crystal  symmetry  system  experiment  theory  remark  result
Cl₄CuNi  Cmmm  -  -  PBE  -  volume per atom 21.1 Å3/atom
CoH₄LiO₄  P1̄  -  -  HSE06  -  calculated minimum direct energy gap 4.363 eV
AsGa₅InP₅  P3m1  -  -  r2SCAN  doubtful  average electronic part of the relative permittivity 10.09
Ge₂InN  P6₃/mmc  -  -  PBE  -  calculated density 6.482 g/cm³; average nearest-neighbor distance ⟨d_NN⟩ 2.472 Å; unit-cell parameter a 3.120 Å; cell parameter along the c axis 16.66 Å; avg. NN distance at the Ge site (3 neighbors) 2.256 Å
cubic CdF₂  -  -  bulk modulus 100.53 GPa (fluorite, 295 K, isothermal, ultrasonic pulse)  PBEsol  -  bulk modulus B 110 GPa
Cu8O3S  P-42m  -2% uniaxial strain along [110]  -  PBEsol  -  mean strain normal to the load axis 0.986 %
BCoFe  Ima2  (001) biaxial strain, ε = +1.5%  -  PBE  -  average DOS within approximately ±0.2 eV of the Fermi level 0.705 states/eV per atom; spin polarization around the Fermi energy -23.74 %; largest atomic spin magnetic moment 2.000 μB
ScYTa2O8  C2  -  -  r2SCAN  -  volume per atom 11.6 Å3/atom
AuBr  Fm-3m  -  -  r2SCAN  -  average DOS within approximately ±0.2 eV of the Fermi level 0.277 states/eV per atom; average band velocity magnitude at E_F 4.022 10⁵ m/s
O₆Pb₂TiZr  Pmm2  (001) biaxial strain, ε = -0.75%  -  SevenNet-0 (machine-learned potential)  -  strain energy per atom 0.587 meV per atom; average in-plane normal stress (+ tensile, − compressive) -0.849 GPa
FO₂V  P4/mmm  same cell size and shape as NbO₂F  -  rSCAN  -  average DOS within approximately ±0.2 eV of the Fermi level 0.279 states/eV per atom; average band velocity magnitude at E_F 3.893 10⁵ m/s; largest atomic spin magnetic moment 0.709 μB
CsF₆ScTl₂  I4/m  -  -  PET-MAD-S 1.6+D3(BJ) (machine-learned potential)  without LO-TO splitting  highest optical phonon frequency at Γ 505 1/cm
C₃MoSi₂  P3m1  (0001) biaxial strain, ε = +1.5%  -  WC  -  average DOS within approximately ±0.4 eV of the Fermi level 0.349 states/eV per atom; strain energy per atom 7.288 meV per atom; average in-plane normal stress (+ tensile, − compressive) 6.774 GPa
CoNiRuSi₆  Imm2  -  -  MACE-MPA-0 (machine-learned potential)  -  formation energy per atom -0.40 eV atom⁻¹
Cs2PNO6  Pm  -2% biaxial strain in the (100) plane  -  WC  -  electron effective mass 1.17 m₀
WTi2VS8  Cmm2  +2.4% biaxial strain in the (001) plane  -  PET-MAD-S 1.6 (machine-learned potential)  -  strain energy per atom 11.99 meV per atom; average in-plane normal stress (+ tensile, − compressive) 4.127 GPa
SnSi2Ge3  P3m1  +2.4% uniaxial strain along [1-100]  -  PET-OMAD-S (machine-learned potential)  -  volume per atom 23.8 Å3/atom
BP₂Sc  P3̄m1  external pressure of 2.5 GPa  -  r2SCAN  -  volume per atom 14.8 Å3/atom
KAlNCl  R3m  -  -  PBE+D3(BJ)  -  calculated density 1.871 g/cm³; average nearest-neighbor distance ⟨d_NN⟩ 2.156 Å; unit-cell parameter a 3.956 Å; cell parameter along the c axis 22.70 Å; avg. NN distance at the K site (3 neighbors) 2.577 Å
Hf3Nb2WN6  Cmmm  at 5 GPa  -  PBE  -  average DOS within approximately ±0.4 eV of the Fermi level 0.421 states/eV per atom
S₈Se₂Sn₄Zr  P3m1  -  -  PBE  -  calculated minimum direct energy gap 1.012 eV
Au₂BiCuIn  P3m1  -  -  PET-OMAD-S (machine-learned potential)  without LO-TO splitting  highest optical phonon frequency at Γ 156 1/cm
AlB₇N₈  P6̄m2  external pressure of 3 GPa  -  PBE+D3(BJ)  -  volume per atom 9.2 Å3/atom
Al₂GaInO₆  R3  (0001) biaxial strain, ε = +1%  -  PBE  -  electron effective mass 0.27 m₀